DFT results

LaCrN₂ [Cmce] by r2SCAN → 2p orbital population per N atom (occupied states) 4.0, occupied N 2p band center relative to the Fermi level -4.15 eV